DFT results

formula; space group; functional; remark; onset of direct absorption at 1 per μm [eV]; computed onset above band gap [eV]; onset of direct absorption at 10 per μm [eV]; direct absorption at 589 nm [per μm]; efficiency of an ideal solar cell 0.5 μm thick by direct absorption [%]
barium magnesium chromium fluoride BaMgCrF7; #14; r2SCAN+U shifted to the HSE06 gap; -; 6.01; 0.13; 8.64; 0.00; 0.0
lanthanum chromium oxide La2Cr3O12; #70; r2SCAN shifted to the HSE06 gap; -; 3.67; 0.08; 4.22; 0.00; 0.6
Ba2SrCaS4; P2/m; r2SCAN+rVV10 shifted to the HSE06 gap; -; 3.44; 0.36; 3.68; 0.00; 1.5
KSO3Cl; P-3m1; r2SCAN shifted to the HSE06 gap; -; 6.73; 0.73; 7.28; 0.00; 0.0
copper gallium iodide CuGaI4; #82; r2SCAN+rVV10 shifted to the HSE06 gap; -; 2.94; 0.17; 3.14; 0.00; 5.0
H8IN4P; #125; r2SCAN+rVV10 shifted to the HSE06 gap; -; 5.42; 0.21; 6.60; 0.00; 0.0
C16H16BLiO20; #82; r2SCAN+rVV10 shifted to the HSE06 gap; -; 5.51; 0.05; 6.41; 0.00; 0.0
C15H14BrN3O2S; #2; r2SCAN+rVV10 shifted to the HSE06 gap; -; 3.14; 0.03; 3.14; 0.00; 3.2
radium mercury fluoride Ra2HgF6; #71; r2SCAN shifted to the HSE06 gap; -; 5.40; 0.52; 5.80; 0.00; 0.0
strontium erbium oxide SrEr2O4; #62; r2SCAN shifted to the HSE06 gap; 4f levels left out; 6.03; 0.70; 6.45; 0.00; 0.0
C10H18N2O3; #4; r2SCAN+rVV10 shifted to the HSE06 gap; -; 6.47; 0.01; 6.58; 0.00; 0.0
As2ClO10Pr5; #12; r2SCAN shifted to the HSE06 gap; 4f levels left out; 4.55; 0.12; 5.00; 0.00; 0.0
Na3LiZr2O6; C2/m; r2SCAN shifted to the HSE06 gap; -; 6.30; 0.23; 6.61; 0.00; 0.0
Co6F11O; #5; r2SCAN+U shifted to the HSE06 gap; -; 2.84; 0.21; 2.88; 0.00; 5.5
BrKO3U; #63; r2SCAN shifted to the HSE06 gap + SOC; -; 3.22; 0.05; 3.59; 0.00; 2.5
Rb6BrCl5; C2/m; r2SCAN+rVV10 shifted to the HSE06 gap; -; 6.06; 0.03; 6.95; 0.00; 0.0
KFe(HSO4)(SO4)·2H2O; P1; r2SCAN+U shifted to the HSE06 gap; -; 6.27; 2.01; 7.29; 0.00; 0.0
francium gold sulfide FrAuS; #63; r2SCAN+rVV10 shifted to the HSE06 gap; -; 2.95; 0.35; 4.02; 0.00; 4.6
silver cadmium manganese bromide Ag2CdMnBr6; #146; r2SCAN+U+rVV10 shifted to the HSE06 gap; -; 3.49; 0.70; 4.06; 0.00; 1.7
Br4HfI2Tl2; #12; r2SCAN+rVV10 shifted to the HSE06 gap; -; 3.60; 0.09; 3.86; 0.00; 0.9
C5H7Cl2N5; #62; r2SCAN+rVV10 shifted to the HSE06 gap; -; 3.82; 0.02; 4.08; 0.00; 0.2
HI2Y; #160; r2SCAN+rVV10 shifted to the HSE06 gap; -; 3.93; 0.31; 4.02; 0.00; 0.1
C18H20Cd2N10O12; P-1; r2SCAN+rVV10 shifted to the HSE06 gap; -; 4.16; 0.03; 4.63; 0.00; 0.0
rubidium potassium bromide Rb4KBr5; #71; r2SCAN+rVV10 shifted to the HSE06 gap; -; 5.56; 0.02; 6.33; 0.00; 0.0
KTiIO6; P312; r2SCAN shifted to the HSE06 gap; -; 4.48; 0.71; 4.85; 0.00; 0.0
TbMnO4; I41/amd; r2SCAN+U shifted to the HSE06 gap; 4f levels left out; 3.34; 0.21; 3.41; 0.00; 1.9
cesium sodium lanthanum fluoride CsNaLaF5; #15; r2SCAN shifted to the HSE06 gap; -; 8.37; 0.34; 9.10; 0.00; 0.0
KPbYCl6; P-31c; r2SCAN+rVV10 shifted to the HSE06 gap; -; 5.70; 0.12; 5.73; 0.00; 0.0
monoclinic NbO5P; #14; r2SCAN shifted to the HSE06 gap; -; 4.19; 0.08; 4.68; 0.00; 0.0
MnCrTi(PO4)3; R3c; r2SCAN+U shifted to the HSE06 gap; -; 3.93; 0.14; 4.34; 0.00; 0.1
Ca6Cl2HN3; #164; r2SCAN shifted to the HSE06 gap; -; 3.44; 0.16; 3.71; 0.00; 1.8
thallium beryllium chloride Tl3BeCl5; #140; r2SCAN+rVV10 shifted to the HSE06 gap; -; 4.65; 0.20; 5.05; 0.00; 0.0